DFT results

Q: What does DFT (r2SCAN) give for GaGeS in R-3m (remark: or more)?
A: The maximum eigenvalue of the hole effective-mass tensor is 50 m₀.

Q: What does r2SCAN+rVV10 give for HoCuSb2 in P4/nmm (remark: 4f levels left out)?
A: The calculated electronic band gap is 0.00 eV.

Task: estimate the a constant relaxation time in r2SCAN with spin-orbit coupling result for RbK2As in Fm-3m (temperature: 600, doping: 21).
Answer: p-type Seebeck coefficient S (CRTA, p = 10²¹ cm⁻³, T = 600 K) 211 μV/K

Task: estimate the PBEsol, Reuss's bound at 300 K result for HoCoIn5 in P4/mmm.
Answer: PBEsol Reuss bulk modulus K_R at 300 K 74.3 GPa